{"compound": "chromium tribromide (CrBr3)", "system": "2D sheet", "method": "WC", "largest on-site spin moment [Bohr magnetons]": 2.735}
{"compound": "K2TaNbO6", "space_group": "P4/mmm", "system": "neutral O vacancy (next to 2 Ta), 40-atom cell, from the pure elements", "method": "PBE", "remark": "doubtful: it includes the strain energy of another functional's geometry", "defect formation energy [eV]": 5.5}
{"compound": "Cd4Se3Te", "space_group": "No. 215", "method": "r2SCAN", "D_calc [g cm⁻³]": 5.564, "average nearest-neighbor distance [Å]": 2.688, "a-axis length [Å]": 6.240, "mean separation ⟨d⟩ between tellurium and its 4 closest neighbors [Å]": 2.796, "mean separation ⟨d⟩ between selenium and its 4 closest neighbors [Å]": 2.672}
{"compound": "TaNbN2", "space_group": "P-6m2", "method": "PET-OMat-S (machine-learned potential)", "frequency of the lowest Γ-point optical mode (negative values denote imaginary frequencies) [cm-1]": 159.0}
{"compound": "As2SbTe3", "space_group": "P3m1", "system": "Br substituting for Te (site 6 of 6), 1 in 18", "method": "PBE", "a-axis length [Å]": 4.183, "cell length c [Å]": 23.41, "average nearest-neighbor distance at the 6-coordinate dopant site [Å]": 3.194, "volume change per atom [%]": 0.911}
{"compound": "mercurous sulfate (Hg2SO4)", "space_group": "No. 13", "method": "r2SCAN", "calculated band gap [eV]": 2.4}
{"compound": "2H-SSeW", "system": "2D sheet, 4 monolayers", "method": "r²SCAN+D3(BJ)", "remark": "doubtful", "work function φ [eV]": 5.8}
{"compound": "indium tantalate (InTaO4)", "system": "(001)-cut slab, ca. 8 Å thick, outermost oxygen exchanged for selenium", "method": "HSE06@PBE", "valence band maximum below the vacuum level [eV]": 6.3}
{"compound": "ZrTiTe4", "space_group": "P2/m", "method": "LDA", "volume [Å³ per atom]": 27}
{"compound": "Al2As3Ga(100) surface", "space_group": "No. 119", "system": "6.1-Å-thick slab", "method": "revPBE", "remark": "doubtful: it includes the strain energy of another functional's geometry", "surface energy [J m⁻²]": 0.7}
{"compound": "Al2CoRu(110) surface", "space_group": "No. 225", "system": "8.2-Å-thick slab", "method": "LDA", "DOS within ~0.2 eV of EF [states/eV per atom]": 0.907}
{"compound": "GeO16Si6Sn", "space_group": "No. 5", "method": "PBEsol", "volume [Å³ per atom]": 15}
{"compound": "B2 RuSc(110) surface", "space_group": "No. 221", "system": "6.7-Å-thick slab", "method": "PBEsol", "surface energy [J m⁻²]": 2.1}
{"compound": "rutile iridium oxide(100) surface", "system": "11.4-Å-thick slab", "method": "PBEsol", "remark": "doubtful: it includes the strain energy of another functional's geometry", "surface energy [J m⁻²]": 2.3}
{"compound": "As3Ga4P(010) surface", "space_group": "No. 8", "system": "4.0-Å-thick slab", "method": "PET-OMAD-S+D3(BJ) (machine-learned potential)", "surface energy [J m⁻²]": 0.9}
{"compound": "ZrAsBr", "space_group": "P3m1", "system": "sheet, 3 layers", "method": "r2SCAN", "remark": "doubtful", "reciprocal of the direction-averaged inverse hole effective mass [m₀]": 1.047}
{"compound": "chromium disilicide (CrSi2)", "space_group": "No. 139", "system": "vanadium substituting for Cr, on 1 of 9 sublattice sites", "method": "PBEsol", "a-axis length [Å]": 3.058, "cell length c [Å]": 7.512, "average nearest-neighbor distance at the 10-coordinate dopant site [Å]": 2.500, "volume change per atom [%]": 0.794}
{"compound": "Fe2NiPt(010) surface", "space_group": "No. 12", "system": "4.0-Å-thick slab", "method": "PBE", "net magnetization [μ_B/atom]": 1.8}
{"compound": "Ge7Si", "space_group": "No. 215", "method": "r2SCAN", "Voigt–Reuss–Hill shear modulus [GPa]": 56.68, "isotropic Young's modulus in the Voigt–Reuss–Hill (VRH) scheme [GPa]": 135.9, "alloy formation energy referenced to the Fd-3m phases of silicon and germanium [meV/atom]": 7.329, "Poisson's ratio from the Hill-averaged bulk and shear moduli": 0.199, "empirical-model Hv [GPa]": 8.559, "speed of sound (longitudinal, polycrystalline) [km s⁻¹]": 5.523}
{"compound": "Al5InP4As2", "space_group": "Cm", "method": "MACE-MPA-0 (machine-learned potential)", "formation energy per atom [eV/atom]": -0.5}
{"compound": "C2SiZr", "space_group": "No. 186", "system": "La_Zr center, on 1 of 8 sublattice sites", "method": "PET-MAD-S 1.6 (machine-learned potential)", "substitution energy [eV]": 2.8}
{"compound": "MgZnO2", "space_group": "R-3m", "system": "neutral Zn vacancy, under -1.5% of biaxial strain in the (0001) plane ({111} on the underlying cubic axes), 28-atom cell, from the pure elements", "method": "PET-OMat-S (machine-learned potential)", "defect formation energy [eV]": 4.5}
{"compound": "NbO4V", "space_group": "No. 109", "system": "W_Nb center, 16.7% W doping", "method": "HSE06", "net magnetic moment of the simulation cell (spin only) [Bohr magnetons]": 13, "largest on-site spin moment [Bohr magnetons]": 1.644}
{"compound": "GeMg4Si", "space_group": "No. 123", "system": "neutral V_Ge center, 24 atoms per supercell", "method": "PBEsol", "calculated occupied-unoccupied gap [eV]": 0.000}
{"compound": "beta-zirconium nitride chloride", "system": "neutral V_N center, 24 atoms per supercell", "method": "LDA", "remark": "doubtful", "net magnetic moment of the simulation cell (spin only) [Bohr magnetons]": 0.000, "largest on-site spin moment [Bohr magnetons]": 0.000}
{"compound": "Al3AuCo(11-20) surface", "space_group": "No. 156", "system": "4.1-Å-thick slab", "method": "LDA", "surface energy [J m⁻²]": 1.7}
{"compound": "Al4Ir2NiRu", "space_group": "No. 166", "system": "Fe_Al center (next to 4 Ir, 1 Ni and 3 Ru), 25% Fe doping", "method": "PBE", "DOS within ~0.4 eV of EF [states/eV per atom]": 0.478, "spin polarization near the Fermi level [%]": -17.90, "net magnetic moment of the simulation cell (spin only) [Bohr magnetons]": 4.192, "largest on-site spin moment [Bohr magnetons]": 3.256}
{"compound": "BaHf2O6Pb", "space_group": "No. 123", "method": "revPBE", "formation energy per atom [eV/atom]": -2.7}
{"compound": "chromium diantimonide (CrSb2)", "space_group": "No. 58", "system": "(001) surface plane, 4.7-Å-thick slab", "method": "PBEsol", "work function φ [eV]": 4.1}
{"compound": "WSiGe", "space_group": "Pmmn", "system": "(010) surface, 4.0 Å film", "method": "r2SCAN", "remark": "doubtful: it includes the strain energy of another functional's geometry", "surface energy [J m⁻²]": 2.0}
{"compound": "Al3Br2GaP2", "system": "2D sheet", "method": "PBEsol", "remark": "doubtful", "work function φ [eV]": 4.7}
{"compound": "Al2TaNbO8", "space_group": "Immm", "method": "PBE", "D_calc [g cm⁻³]": 5.971, "average nearest-neighbor distance [Å]": 1.957, "a-axis length [Å]": 5.998, "cell length b [Å]": 6.428, "cell length c [Å]": 6.576, "mean separation ⟨d⟩ between niobium and its 6 closest neighbors [Å]": 1.993}